1. Y8GeSe3S3 (R-3m), neutral Se vacancy (VSe), 30 atoms per supercell, pure elements as reference: HSE06 hybrid DFT (remark: doubtful: it includes the strain energy of another functional's geometry) defect formation energy 4.30 eV